rhombohedral Ce<sub>3</sub>NaRb<sub>4</sub>S<sub>8</sub> (R-3m) by r²SCAN+rVV10 → average Bader volume of Rb 28.0 Å³, average Bader volume of Na 9.4 Å³, average Bader volume of Ce 19.3 Å³, average Bader volume of S 34.3 Å³
tetragonal Pt<sub>3</sub>Rh<sub>5</sub> (P4/mmm) by r2SCAN meta-GGA → average Bader volume of Rh 13.5 Å³, average Bader volume of Pt 15.7 Å³
hexagonal RhTi<sub>3</sub>C<sub>2</sub> (P6<sub>3</sub>/mmc) by r2SCAN meta-GGA → average Bader volume of Ti 8.5 Å³, average Bader volume of Rh 20.7 Å³, average Bader volume of C 12.5 Å³
rhombohedral CeLa<sub>3</sub>Na<sub>4</sub>Se<sub>8</sub> (R-3m) by r²SCAN+rVV10 → average Bader volume of Na 9.9 Å³, average Bader volume of La 21.9 Å³, average Bader volume of Ce 21.3 Å³, average Bader volume of Se 39.9 Å³
monoclinic La<sub>6</sub>PSe<sub>3</sub>S<sub>2</sub> (C2/m) by r²SCAN+rVV10 → average Bader volume of La 23.0 Å³, average Bader volume of P 31.2 Å³, average Bader volume of Se 32.9 Å³, average Bader volume of S 28.4 Å³
orthorhombic Ag<sub>2</sub>Rh<sub>2</sub>La<sub>5</sub> (Cmce) by r2SCAN meta-GGA → average Bader volume of La 24.8 Å³, average Bader volume of Rh 27.8 Å³, average Bader volume of Ag 34.7 Å³
monoclinic MnCd<sub>5</sub>Br<sub>12</sub> (C2/m) by r²SCAN+U+rVV10 → average Bader volume of Cd 16.8 Å³, average Bader volume of Mn 12.3 Å³, average Bader volume of Br 34.5 Å³
rhombohedral HfMn<sub>3</sub>Li<sub>4</sub>S<sub>8</sub> (R-3m) by r2SCAN meta-GGA → average Bader volume of Li 3.7 Å³, average Bader volume of Mn 10.4 Å³, average Bader volume of Hf 11.9 Å³, average Bader volume of S 26.7 Å³
monoclinic C<sub>6</sub>H<sub>12</sub>N<sub>2</sub>O<sub>6</sub>P<sub>2</sub>Zn<sub>2</sub> (P2<sub>1</sub>/c) by r²SCAN+rVV10 → average Bader volume of N 8.6 Å³, average Bader volume of H 5.7 Å³, average Bader volume of Zn 11.1 Å³, average Bader volume of C 8.2 Å³, average Bader volume of P 3.4 Å³, average Bader volume of O 17.3 Å³
cubic InRuLa<sub>4</sub> (F-43m) by r2SCAN meta-GGA → average Bader volume of La 28.6 Å³, average Bader volume of Ru 30.1 Å³, average Bader volume of In 34.8 Å³
tetragonal MnCu<sub>2</sub>SiTe<sub>4</sub> (I-42m) by r²SCAN+rVV10 → average Bader volume of Cu 16.7 Å³, average Bader volume of Mn 17.2 Å³, average Bader volume of Si 17.1 Å³, average Bader volume of Te 36.7 Å³
orthorhombic Ir<sub>2</sub>La<sub>7</sub>Te<sub>2</sub> (Imm2) by r2SCAN meta-GGA → average Bader volume of La 27.7 Å³, average Bader volume of Ir 35.9 Å³, average Bader volume of Te 41.2 Å³